Simulation summary

Al3CuPtRu (Amm2) by PET-MAD-S 1.6 (machine-learned potential) → cell volume per atom 14 Å^3/atom